Calculated properties

DD-RSH-CAM run on AlAs (aluminum arsenide), Cd_{Al} (remark: this charge state isn't settled) finished: distance from the Cd atom to its nearest neighbour, As (charge 0) = 2.56 Å, displacement of the Cd atom from the lattice site (charge 0) = 0.06 Å